Calculated properties

## CdMnCl4, sheet
DFT-PBE results
remark: doubtful
average electron effective mass: 1.81 mₑ